DFT results

RbTcHCl6 (space group P1) by r²SCAN+rVV10 => mean Rb Bader volume 28.1 Å^3, mean Tc Bader volume 12.4 Å^3, mean H Bader volume 2.5 Å^3, mean Cl Bader volume 28.6 Å^3